Calculated properties

indium impurity at the CSL Σ5 (210)[001] symmetric tilt boundary in fcc copper, substituting for Cu 1.7 Å from the boundary plane, one solute atom per 0.86 nm² | r²SCAN (remark: this method missed its lab check) | segregation energy from a substitutional site in bulk Cu (negative if bound): -0.56 eV